Crystal & Case & Theory & Remark & Total electron-impact ionization cross section at the peak [Å²] & Incident electron energy at maximum ionization cross section [eV] \\
\hline
gaseous SiH(OMe) & name: hydrido(methoxo)silicon & binary-encounter-Bethe (BEB) theory on Hartree-Fock orbitals with an ωB97M-V threshold & not checked against measurements & 7.98 & 70 \\
gaseous Sn(OtBu) & name: (tert-butoxo)tin & binary-encounter-Bethe (BEB) theory on Hartree-Fock orbitals with an ωB97M-V threshold & not checked against measurements & 16.3 & 70 \\
gaseous AlMe(tBu) & name: (tert-butyl)(methyl)aluminium & binary-encounter-Bethe (BEB) theory on Hartree-Fock orbitals with an ωB97M-V threshold & not checked against measurements & 17.5 & 68 \\
gaseous Hf(NH2)2(NMe2)2 & name: diamidobis(dimethylamido)hafnium & binary-encounter-Bethe (BEB) theory on Hartree-Fock orbitals with an ωB97M-V threshold & not checked against measurements; Hartree-Fock's electronic state may differ from DFT's & 25.0 & 76 \\
gaseous SiF2Br & name: bromodifluorosilyl radical & binary-encounter-Bethe (BEB) theory on Hartree-Fock orbitals with an ωB97M-V threshold & not checked against measurements & 7.79 & 82 \\
gaseous CrF2 & name: chromium difluoride & binary-encounter-Bethe (BEB) theory on Hartree-Fock orbitals with an ωB97M-V threshold & not checked against measurements; Hartree-Fock's electronic state may differ from DFT's & 5.16 & 119 \\
gaseous W(NMe2) & name: (dimethylamido)tungsten & binary-encounter-Bethe (BEB) theory on Hartree-Fock orbitals with an ωB97M-V threshold & not checked against measurements; Hartree-Fock's electronic state may differ from DFT's & 13.5 & 66 \\
gaseous Rh(EtCp) & name: (ethylcyclopentadienyl)rhodium & binary-encounter-Bethe (BEB) theory on Hartree-Fock orbitals with an ωB97M-V threshold & not checked against measurements; Hartree-Fock's electronic state may differ from DFT's & 22.6 & 74 \\
gaseous SnPhCl3 & name: trichloro(phenyl)tin & binary-encounter-Bethe (BEB) theory on Hartree-Fock orbitals with an ωB97M-V threshold & not checked against measurements & 23.7 & 72 \\
gaseous Ru(OAc) & name: (acetato)ruthenium & binary-encounter-Bethe (BEB) theory on Hartree-Fock orbitals with an ωB97M-V threshold & not checked against measurements; Hartree-Fock's electronic state may differ from DFT's & 13.3 & 84 \\
gaseous Al(iPr)Cl2 & name: dichloro(isopropyl)aluminium & binary-encounter-Bethe (BEB) theory on Hartree-Fock orbitals with an ωB97M-V threshold & not checked against measurements & 16.7 & 71 \\
gaseous BMe2(NH2) & name: aminodimethylborane & binary-encounter-Bethe (BEB) theory on Hartree-Fock orbitals with an ωB97M-V threshold & not checked against measurements & 10.2 & 75 \\